First-principles data

Ta₂NiRuSn₂ in I-42d
functional: r2SCAN+SOC
spin splitting of the valence band: 0.00 meV
conduction-band spin splitting: 0.00 meV

Na₂In₂SnSe₆ in C2/m
functional: r2SCAN+SOC
spin splitting of the valence band: 0.00 meV
valence-band spin-splitting coefficient α: 0.00 eV Å
conduction-band spin splitting: 0.00 meV
spin-splitting strength α in the conduction band: 0.00 eV Å

Rb4InSbBr12 in P4/mmm
functional: r2SCAN+SOC
spin splitting of the valence band: 0.00 meV
valence-band spin-splitting coefficient α: 0.00 eV Å
conduction-band spin splitting: 0.00 meV
spin-splitting strength α in the conduction band: 0.00 eV Å

NiPt₃O₈ in R-3m
functional: r2SCAN+SOC
spin splitting of the valence band: 0.00 meV
valence-band spin-splitting coefficient α: 0.00 eV Å
conduction-band spin splitting: 0.00 meV
spin-splitting strength α in the conduction band: 0.00 eV Å

ordered Cs₀.₆₂₅Rb₀.₃₇₅F in R-3m
functional: r2SCAN+SOC
spin splitting of the valence band: 0.00 meV
valence-band spin-splitting coefficient α: 0.00 eV Å
conduction-band spin splitting: 0.00 meV
spin-splitting strength α in the conduction band: 0.00 eV Å

SrCdPF in P4/nmm
functional: r2SCAN+SOC
spin splitting of the valence band: 0.00 meV
valence-band spin-splitting coefficient α: 0.00 eV Å
conduction-band spin splitting: 0.00 meV
spin-splitting strength α in the conduction band: 0.00 eV Å

InBr3 in C2/m
functional: r2SCAN+SOC
spin splitting of the valence band: 0.00 meV
valence-band spin-splitting coefficient α: 0.00 eV Å
conduction-band spin splitting: 0.00 meV
spin-splitting strength α in the conduction band: 0.00 eV Å

As₂Se₂S in R3m
functional: r2SCAN+SOC
spin splitting of the valence band: 36 meV
CB split-off energy: 0.29 eV
conduction-band spin splitting: 19 meV
spin-splitting strength α in the conduction band: 0.68 eV Å

RbZnInO₃ in P2₁/m
functional: r2SCAN+SOC
spin splitting of the valence band: 0.00 meV
valence-band spin-splitting coefficient α: 0.00 eV Å
conduction-band spin splitting: 0.00 meV
spin-splitting strength α in the conduction band: 0.00 eV Å

C₁₁H₁₂Cl₂N₂S₂ in Fdd2
functional: r2SCAN+SOC
spin splitting of the valence band: 1 meV
conduction-band spin splitting: 2 meV

Sr2(NO3)(OH)3 in P-62m
functional: r2SCAN+SOC
spin splitting of the valence band: 0.00 meV
conduction-band spin splitting: 0.00 meV

KBaCuBr₄ in P2₁/m
functional: r2SCAN+SOC
spin splitting of the valence band: 0.00 meV
valence-band spin-splitting coefficient α: 0.00 eV Å
conduction-band spin splitting: 0.00 meV
spin-splitting strength α in the conduction band: 0.00 eV Å

RbTl(BH₄)₂ in R-3m
functional: r2SCAN+SOC
spin splitting of the valence band: 0.00 meV
valence-band spin-splitting coefficient α: 0.00 eV Å
conduction-band spin splitting: 0.00 meV
spin-splitting strength α in the conduction band: 0.00 eV Å

Y₃AsTe₃ in P6₃/m
functional: r2SCAN+SOC
spin splitting of the valence band: 0.00 meV
valence-band spin-splitting coefficient α: 0.00 eV Å
conduction-band spin splitting: 0.00 meV
spin-splitting strength α in the conduction band: 0.00 eV Å

NaLi₂AsI₆ in R3
functional: r2SCAN+SOC
spin splitting of the valence band: 130 meV
conduction-band spin splitting: 56 meV

α-zinc diphosphate
functional: r2SCAN+SOC
spin splitting of the valence band: 0.00 meV
valence-band spin-splitting coefficient α: 0.00 eV Å
conduction-band spin splitting: 0.00 meV
spin-splitting strength α in the conduction band: 0.00 eV Å

SnTaV₃O₁₂ in R3c
functional: r2SCAN+SOC
spin splitting of the valence band: 0.00 meV
conduction-band spin splitting: 7 meV
spin-splitting strength α in the conduction band: 0.06 eV Å

C₁₆H₁₄O₆ in Pba2
functional: r2SCAN+SOC
spin splitting of the valence band: 0.00 meV
conduction-band spin splitting: 0.00 meV

Cs₂CuICl₆ in I4/mmm
functional: r2SCAN+SOC
spin splitting of the valence band: 0.00 meV
valence-band spin-splitting coefficient α: 0.00 eV Å
conduction-band spin splitting: 0.00 meV
spin-splitting strength α in the conduction band: 0.00 eV Å

GaSiSe in R-3m
functional: r2SCAN+SOC
spin splitting of the valence band: 0.00 meV
valence-band spin-splitting coefficient α: 0.00 eV Å
conduction-band spin splitting: 0.00 meV
spin-splitting strength α in the conduction band: 0.00 eV Å

H4N2SO2 in Fdd2
functional: r2SCAN+SOC
spin splitting of the valence band: 0.00 meV
conduction-band spin splitting: 0.00 meV

C₉H₁₆O₄ in C2/c
functional: r2SCAN+SOC
spin splitting of the valence band: 0.00 meV
valence-band spin-splitting coefficient α: 0.00 eV Å
conduction-band spin splitting: 0.00 meV
spin-splitting strength α in the conduction band: 0.00 eV Å

Li₂SrCrN₃ in Pbca
functional: r2SCAN+SOC
spin splitting of the valence band: 0.00 meV
valence-band spin-splitting coefficient α: 0.00 eV Å
conduction-band spin splitting: 0.00 meV
spin-splitting strength α in the conduction band: 0.00 eV Å

alpha-lead difluoride
functional: r2SCAN+SOC
spin splitting of the valence band: 0.00 meV
valence-band spin-splitting coefficient α: 0.00 eV Å
conduction-band spin splitting: 0.00 meV
spin-splitting strength α in the conduction band: 0.00 eV Å